DFT-r2SCAN run on Ca₃Sn₂PbSe₆ in C2/m finished: average distance from the Se site to its 6 nearest neighbors = 3.008 Å
DFT-PBEsol run on In₂SnGeSe₄ in P2/m finished: average distance from the Se site to its 6 nearest neighbors = 2.895 Å
DFT-r2SCAN run on In2Ge2ScGaSe6 in C2 finished: average distance from the Se site to its 6 nearest neighbors = 2.901 Å